compound; system; method; remark; mixing enthalpy ΔH_mix with respect to SnO and CuO in the same 2D structure [meV per atom]
Cu3SnO4; sheet; PBE+D3(BJ); doubtful: it includes the strain energy of another functional's geometry; 6.681